Computed values

formula; case; theory; remark; result
t-Hf0.5Zr0.5O2 (space group P42/nmc) with uncompensated vacancies on 1.56% of the O sublattice; ε_xx = ε_yy = 0% referred to the polar phase's (001) plane, this phase's own lowest-energy orientation, one SQS realization, Hf16Zr16O63; GGA-PBEsol; the same calculation in r2SCAN+rVV10 missed its lab check; energy relative to the polar Pca21 film 55.0 meV per formula unit
amorphous indium zinc oxide with an atomic In:Zn ratio of 1:2; "Zn atom (bonded to 4 O; 3.10 Å from the defect) at an O vacancy (charge +2; the missing O was bonded to 2 In and 2 Zn; nearest metals Zn at 2.2 Å, In at 2.5 Å, In at 2.6 Å, Zn at 2.7 Å and Zn at 3.1 Å)"; r²SCAN; "not checked against measurements; a learned potential made the glass; without the cell's charged background, about 0.2 eV higher per unit of positive charge; with the core hole its sign may differ"; "initial-state Zn 1s binding-energy shift (relative to its element's mean in the defect-free film) -0.15 eV; initial-state Zn 1s binding-energy shift (relative to the same atom without the defect) 0.29 eV"
hydroxylated α-Al2O3(1-102) (4.1 terminal OH/nm², 4.1 bridging OH/nm²); Hf atom (bonded to 4 Cl, and to 3 O of the surface) of intact adsorbed HfCl4, surface coverage 0.82 nm⁻²; HSE06 ΔSCF on r2SCAN+rVV10 geometries; "its lab check passed, but had no case like this; its calibration, in a metal, may not carry over; a bond of the surface opens; less sure for a transition metal in a compound"; core-level Hf 4f7/2 binding energy (from the vacuum level of the adsorbate-free surface, calibrated to one measured line) 22.07 eV
gaseous triaz; name: the neutral radical of the 1,3-diisopropyltriazenido ligand; G0W0@ωB97X-D3(BJ)//ωB97X-D3(BJ); not checked against measurements; "binding energy of occupied level 19 (counted from the highest, with levels of like energy grouped) 18.0 eV; binding energy of occupied level 20 (counted from the highest, with levels of like energy grouped) 19.5 eV; binding energy of occupied level 21 (counted from the highest, with levels of like energy grouped) 20.8 eV; binding energy of occupied level 22 (counted from the highest, with levels of like energy grouped) 22.6 eV; binding energy of occupied level 23 (counted from the highest, with levels of like energy grouped) 24.6 eV; binding energy of occupied level 24 (counted from the highest, with levels of like energy grouped) 25.6 eV"